r2SCAN on HSE06 geometries gives the N-C pair ($\mathrm{N_{B}}$–$\mathrm{C_{B}}$) in h-BN (at the measured lattice, charge 0, spin 1/2, about C1 symmetry, nucleus: B with 3 N at 1.43 to 1.44 Å, 2.42 Å from the atom with the most spin, the higher in isotropic coupling's size of 2 such) a nuclear quadrupole coupling constant of ¹¹B of 3.64 MHz and a Voronoi atomic spin population ρ of 0.018 electrons.